Computed values

1. amorphous Si32Ge25Se43: r2SCAN+rVV10 (remark: a learned potential made the glass) high-frequency dielectric constant ε∞ 9.18, total static dielectric constant 12.6
2. amorphous Si83Al12Ta5 oxide: a learned potential ρ_mass 2.452 g/cm³, number density 65.295 atoms/nm³, mean coordination number (CN) of cations 4.039